At the GGA-PBEsol level, BC3Ni8 (P422, #89) shows a formation energy of 0.23 eV/atom.
According to r2SCAN+D3(BJ), Y2SnS (I41/amd) has a formation energy of -1.61 eV/atom.
According to GGA-PBEsol, GaNi4Pt4 (I4/mmm, #139) has a formation energy of -0.24 eV/atom.
At the r2SCAN+D3(BJ) level, a sheet of Ti2VSn2S10 (C2/m) (1 layer) shows a formation energy of -0.97 eV/atom.
According to MACE-MPA-0 (machine-learned potential), Cu3Ni5Ru (Imm2, #44) has a formation energy of 0.11 eV/atom.
At the rMS-RPBEl level, S4Sc2Sr (Cmcm, #63) (remark: doubtful: it includes the strain energy of another functional's geometry) shows a formation energy of -1.98 eV/atom.
According to BEEF-vdW, Ca3Ge4InLaSn (Pm, #6) has a formation energy of -0.59 eV/atom.
At the GGA-PBEsol level, ordered InP0.5Sb0.5 (Cm, #8) shows a formation energy of -0.11 eV/atom.
According to SevenNet-0 (machine-learned potential), Ir3RhSc6Sn2 (I4mm, #107) has a formation energy of -0.94 eV/atom.
According to PET-OMat-S (machine-learned potential), Al3Sc5 (I4/mmm, #139) has a formation energy of -0.34 eV/atom.
At the MACE-MPA-0 (machine-learned potential) level, Al5Co4Cu (P4/mmm, #123) shows a formation energy of -0.53 eV/atom.
At the r2SCAN-L level, BiSSbSe4Sn2 (Cm, #8) (remark: doubtful: it includes the strain energy of another functional's geometry) shows a formation energy of -0.33 eV/atom.
According to GGA-PBEsol, AlCuPtZr (F-43m, #216) has a formation energy of -0.76 eV/atom.
According to r²SCAN, Ag3AuHf4Zr8 (I4/mmm, #139) has a formation energy of -0.15 eV/atom.
According to optB88-vdW, Ba2GaIrN (P4/mmm, #123) (remark: doubtful: it includes the strain energy of another functional's geometry) has a formation energy of -0.58 eV/atom.
At the PET-OMat-S (machine-learned potential) level, Cu4Si (I4/m, #87) shows a formation energy of -0.05 eV/atom.
At the r²SCAN level, BaCo6As4 (I4/mmm) shows a formation energy of -0.28 eV/atom.
At the r2SCAN+SOC level, Mg2HgZn2Se5 (R3m) (remark: doubtful: it includes the strain energy of another functional's geometry) shows a formation energy of -0.96 eV/atom.
At the r2SCAN+rVV10 level, ordered In0.875Ga0.125Se (R3m, #160) shows a formation energy of -0.65 eV/atom.
According to PET-OMat-S (machine-learned potential), Ir2TaTi (P4/mmm, #123) has a formation energy of -0.73 eV/atom.
At the r²SCAN level, Hf2Ir (Fd-3m) shows a formation energy of -0.77 eV/atom.
At the GGA-PBEsol level, C2SeSnZr4 (P-6m2, #187) shows a formation energy of -1.11 eV/atom.
According to GGA-PBEsol, O8SiTi3 (Immm, #71) has a formation energy of -3.02 eV/atom.
According to GGA-PBEsol, ordered Mg0.25Zn0.5Hg0.25Se0.25Te0.75 (Pm, #6) has a formation energy of -0.50 eV/atom.